When orthorhombic ScHfTaO6 (space group Pbcn, no. 60) is calculated with DFT-HSE06, the computed least direct gap is 5.71 eV, the density is 7.79 g/cm³ and the energy above competing phases is 18 meV/atom. When Bi2MnO4 (space group P42/mbc) is calculated with r2SCANh, the computed least direct gap is 1.92 eV, the computed band gap with spin-orbit coupling is 1.80 eV, the density is 7.56 g/cm³ and the energy above competing phases is 42 meV/atom. When trigonal Ga2GeTe2 (space group P-3m1, no. 164) is calculated with DFT-HSE06, the computed least direct gap is 0.82 eV and the computed band gap with spin-orbit coupling is 0.72 eV. We ran DFT-HSE06 on Rb2NaPO4 (space group P213) and found that its computed least direct gap is 5.74 eV.